{"formula": "PuBa5N4F2", "sg": "Amm2", "xc": "r2SCAN meta-GGA", "net moment [μB per atom]": 0.33}
{"formula": "RhMnLi4O6", "sg": "C2", "xc": "r2SCAN+U", "Curie Weiss temperature [K]": -9.1}
{"formula": "La8YIn2", "sg": "Immm", "xc": "r2SCAN meta-GGA", "elastic constant (C44) [GPa]": 12.0, "elastic constant (C55) [GPa]": 17.3, "elastic constant (C66) [GPa]": 22.2}
{"formula": "Ca2MgAg5", "sg": "I4/mmm", "xc": "r2SCAN meta-GGA", "energy of formation [eV per atom]": -0.18}